Experiment gives bulk SnS2 (CdI2 type (C6), P-3m1) a smallest direct gap of 2.88 eV (direct transition, optical absorption). A sheet of 2H-SnS2 (1-layer slab) was studied in HSE06@PBE, where its calculated smallest valence-to-conduction band gap at the same k-point equals 2.718 eV.

Within HSE06@PBE, a sheet of W2Se3S in #8 (2-layer) (remark: doubtful) is found to have an E_vac − E_VBM of 5.15 eV.

A Ga(Si) center in 2H-SiC (doped at 1 in 18, biaxially strained by -0.75% in the (0001) plane) was studied in rSCAN (remark: doubtful: it includes the strain energy of another functional's geometry), where its ΔE_sub equals 2.75 eV.

Within HSE03, a sheet of NiBr2 in #166 (1-layer slab) (remark: doubtful: the run may have ended in a false, metastable or unconverged electronic or spin state) is found to have an E_vac − E_VBM of 7.12 eV.

MoTa in #65 was studied in PBE, where its ΔH_f equals -0.10 eV per atom.

A sheet of PtSTe in #156 (1-layer slab) was studied in PBE+D3(BJ) (remark: doubtful), where its E_vac − E_CBM equals 3.90 eV.

Within PBE, the Pd2Pt (001) surface in #139 (17.8 Å thick layer) is found to have a D(E) averaged from about 0.2 eV below to about 0.2 eV above E_F of 2.077 states/eV per atom.

Sc2YN3 in #71 was studied in HSE06, where its calculated band gap equals 0.97 eV.

Bi4O4IBr3 in #6 was studied in r²SCAN, where its mean interatomic distance between bromine and its 3 nearest neighbouring atoms equals 3.175 Å and its mean interatomic distance between iodine and its 3 nearest neighbouring atoms equals 3.298 Å.

SnSi3 in #160 was studied in PBE, where its calculated band gap equals 0.19 eV.

Within PBE, the Zn2STe (11-20) surface in #160 (8.1 Å thick layer) is found to have an E_vac − E_VBM of 5.45 eV.

Within r²SCAN+rVV10, GeBiSbSe4 in #160 (remark: doubtful: the gap is so narrow that the bands may be inverted) is found to have a directionally averaged hole effective mass (harmonic mean) of 0.223 mₑ.

Within HSE06@PBE, In2Sb2SeTe5 in #8 is found to have a calculated band gap of 0.68 eV.

Within HSE06, WMoSSe3 in P3m1 is found to have a calculated widest DOS gap near the Fermi level E_F of 1.272 eV and a calculated energy gap between occupied and unoccupied states of 1.272 eV.

Within PET-MAD-S 1.6 (machine-learned potential), a V(Ag)^{×} center in AgNaSe in #129 (24-atom cell, μ_i = μ_i(pure element)) is found to have a ΔE_f of 0.77 eV.

Measurements on bulk Sn (α (gray tin), Fd-3m) find a band gap of 0.0 eV (zero-gap). Within revPBE+D3(BJ), a (111)-oriented surface of gray tin (Sn) (11.3 Å thick hydrogen-passivated film) is found to have a calculated band gap of 0.16 eV.